First-principles data

HISS predicts that a lutetium-for-scandium substitution (LuSc) in scandium carbide (Sc3C2) [R-3c] (substituted fraction x = 1/18) (remark: doubtful: the cells may differ in a second way, such as a distortion that only some of them made, so their differences needn't come from the stated change) has a density of states within about 0.4 eV of the Fermi level of 0.378 states/eV per atom.
PBEsol predicts that a neutral B vacancy (site 1 of 3) in Ta2NbMoB4 [Amm2] (24-atom cell) has a density of states within about 0.4 eV of the Fermi level of 0.278 states/eV per atom.
HSEsol predicts that a neutral rhodium vacancy (VRh) (11-fold site) in intermetallic YRh4Ga2Al [R-3m] (calculated in a cell of 32 atoms) has a density of states within about 0.4 eV of the Fermi level of 0.228 states/eV per atom.
r2SCAN predicts that a copper-for-nickel substitution (CuNi) in potassium palladium nickel hydride (K2PdNiH6) [P-3m1] (substituted fraction x = 1/6) has a density of states within about 0.4 eV of the Fermi level of 0.100 states/eV per atom.
HSE06 predicts that intermetallic YZnIn2 [P4/mmm] has a density of states within about 0.4 eV of the Fermi level of 0.293 states/eV per atom.
HSE06 predicts that a neutral oxygen vacancy (VO) (5-fold site) in strontium niobium oxide (Sr6NbO8) [Fm-3m] (calculated in a cell of 30 atoms) (remark: doubtful: the run may have ended in a false, metastable or unconverged electronic or spin state) has a density of states within about 0.4 eV of the Fermi level of 0.385 states/eV per atom.
PBEsol predicts that a neutral chromium vacancy (VCr) (site 3 of 3) in chromium sulfide (Cr5S8) [C2/m] (calculated in a cell of 26 atoms) (remark: not the ground state) has a density of states within about 0.4 eV of the Fermi level of 0.520 states/eV per atom, a spin polarisation near the Fermi level of 38.33 %, a net spin moment of the cell of 18.54 μB and a largest spin moment on one atom of 2.344 μB.
r2SCAN predicts that Hg substituting for Zn in Rh4NiZnIn2 [P4/mmm] (1 in 4) has a density of states within about 0.4 eV of the Fermi level of 0.487 states/eV per atom, a spin polarisation near the Fermi level of -37.29 %, a net spin moment of the cell of 8.366 μB and a largest spin moment on one atom of 1.150 μB.
r2SCAN+D3(BJ)-ATM gives silver zinc silicide (Ag2ZnSi2) [C2/m] a density of states within about 0.4 eV of the Fermi level of 0.300 states/eV per atom.
HISS gives Hf3Co3Ga [Cmcm] a density of states within about 0.4 eV of the Fermi level of 0.456 states/eV per atom.
HSE06 gives monoclinic cobalt monogermanide a density of states within about 0.4 eV of the Fermi level of 0.297 states/eV per atom.
r2SCAN+D3(BJ)-ATM gives a neutral carbon interstitial (C_i) in strontium gallium silicide (SrGaSi) [I4_1md] (calculated in a cell of 30 atoms) a density of states within about 0.4 eV of the Fermi level of 0.353 states/eV per atom.
r2SCAN+SOC gives Pd substituting for Au in Ba2MgAu6Si [R-3m] (1 in 18) a density of states within about 0.4 eV of the Fermi level of 0.396 states/eV per atom.
PBEsol predicts that a zirconium-for-scandium substitution (ZrSc) (next to 3 C) in Sc8C3O [R-3m] (substituted fraction x = 1/16) has a density of states within about 0.4 eV of the Fermi level of 0.711 states/eV per atom.
r2SCAN predicts that a gallium-for-germanium substitution (GaGe) in calcium nickel germanide (CaNiGe) [P4/nmm] (substituted fraction x = 1/8) has a density of states within about 0.4 eV of the Fermi level of 0.712 states/eV per atom.
OFR2 predicts that a germanium-for-carbon substitution (GeC) in ytterbium nickel borocarbide [I4/mmm] (substituted fraction x = 1/5) has a density of states within about 0.4 eV of the Fermi level of 0.356 states/eV per atom.